Calculated properties

Ga4Mn in Im-3m, cubic, +2% isotropic strain within the (001) plane
functional: OFR2
net magnetic moment μ: 0.00 μB per atom